DFT results

Calculations on a surface Hf atom (bonded to 6 O, and to F of the adsorbate; 1.1 Å below the adsorbate-free surface's top heavy atom) beside intact adsorbed MoF6 on monoclinic HfO<sub>2</sub>(001) hydroxylated to 7.6 bridged OH groups/nm² (coverage = 0.95/nm2) with r²SCAN ΔSCF on r²SCAN+rVV10 geometries (remark: its lab check passed, but had no case like this; at best metastable, as a reacted form is lower; less sure for a transition metal in a compound) yield a Hf 4f7/2 binding energy shift relative to the substrate peak of 0.46 eV, an initial-state contribution to the substrate-referenced hafnium 4f7/2 binding-energy shift of 0.27 eV and a final-state term of ΔE<sub>B</sub>(Hf 4f7/2) relative to the substrate peak of 0.19 eV.